* Ti<sub>2</sub>Ba<sub>2</sub>F<sub>11</sub> (P3<sub>2</sub>21): r2SCAN+U spontaneous magnetization 0.053 T
* Li3WF7 (R3m): r2SCAN+U effective valence band density of states (300 K) 2.4e+21 cm⁻³, E(VB) − E(VB−1) in the spin channel of the valence-band maximum 0.00 eV, depth of the opposite-spin valence-band top below the VBM 2.91 eV
* CuPt<sub>3</sub>Rh<sub>4</sub> (C2/m): r²SCAN Rh–Pt nearest-neighbor distance 2.66 angstrom, Rh–Cu nearest-neighbor distance 2.67 angstrom
* CuAu-ordered copper indium diselenide: r2SCAN+rVV10 ⟨V<sub>Bader</sub>⟩(Cu) 15.5 Å³, ⟨V<sub>Bader</sub>⟩(In) 21.1 Å³, ⟨V<sub>Bader</sub>⟩(Se) 30.2 Å³